Task: estimate the vdW-DF-C09 result for tetragonal CuAlGeSe4 (I-4) (remark: doubtful).
Answer: effective mass of electrons 0.16 mₑ